Simulation summary

Calculations on the (110) surface of AlN in F-43m (6.2 Å film) with PBEsol yield an electron affinity χ of 3.33 eV. When AlN (P63mc) is measured, the electron affinity is 1.9 eV.
Calculations on a (100) slab of gallium aluminum tungsten oxide GaAlWO6 in No. 113 (6.9 Å film) with PBEsol yield an ionisation energy of 7.64 eV.
Calculations on the rhenium tungsten molybdenum telluride ReW2MoTe8 in No. 6 with PBE+D3(BJ) yield an electronic DOS in a window of about ±0.4 eV centered on the Fermi energy of 0.393 states/eV per atom.
Calculations on BiGaO3 in R3c with r2SCAN+rVV10 yield a formation enthalpy of -1.73 eV/atom.
With HSE06@PBE, we obtain for a (11-20) slab of indium aluminum phosphide InAl2P3 in No. 156 (7.9 Å film) an ionisation energy of 6.04 eV.
With LDA, we obtain for a sheet of HfMoS4 in Pm (1 layer) an electronic DOS in a window of about ±0.2 eV centered on the Fermi energy of 0.519 states/eV per atom.
Calculations on ordered MgTe0.5S0.5 in No. 123 with PBEsol yield a MgTe–MgS mixing energy (Fm-3m endmembers as reference) of 143.4 meV/atom.
Calculations on a (010) slab of copper gold telluride CuAuTe in No. 63 (4.4 Å film) with PBEsol yield a mean distance to the closest neighbouring atom of 2.542 angstrom, a z_max − z_min of the slab's atomic positions of 3.666 angstrom and a separation of the closest pair of atoms of 2.492 angstrom.
Calculations on the neutral titanium vacancy (site 1 of 2) in ordered Hf0.2Ti0.8Se2 in No. 164 (45-atom cell, from the pure elements) with optB88-vdW (remark: doubtful: it includes the strain energy of another functional's geometry) yield a formation energy of 5.65 eV.
With HSE06@PBE, we obtain for m-zirconium dioxide (010) (5.2 Å film) an electron affinity χ of 1.36 eV. Experiment gives ZrO2 (phase not stated) an electron affinity of 2.07 eV.
Calculations on Hg substituting for Ag (next to 3 Br and 3 Cl) in Ag3ClBr2 in P-3m1 (1 in 12) with revPBE+D3(BJ) (remark: doubtful: it includes the strain energy of another functional's geometry) yield an energy of substitution of 0.49 eV.
Calculations on a (11-20) slab of Fe3Co2Ni intermetallic in No. 164 (4.0 Å film) with PBE yield an electronic DOS in a window of about ±0.2 eV centered on the Fermi energy of 0.769 states/eV per atom, a spin polarization near the Fermi level of -57.61 % and a largest single-site spin moment (m_max) of 2.909 Bohr magnetons.
Calculations on GeHfSiO6 in No. 1 with HSE06 yield a calculated band gap of 6.31 eV.
With PBEsol, we obtain for a neutral cadmium-on-manganese antisite in cadmium manganese selenide CdMnSe2 in No. 12 (32-atom cell) a mean outward NN displacement Δr around the defect of 0.093 angstrom and a maximum atomic displacement in the host lattice of 0.097 angstrom.
Calculations on the (11-20) surface of AlBN2 in P3m1 (10.0 Å film) with WC yield an ionisation energy of 5.09 eV.
Calculations on half-Heusler ScPtSb in F-43m with LDA yield a calculated largest Eg near the Fermi energy of 0.633 eV and a calculated energy gap between occupied and unoccupied states of 0.633 eV.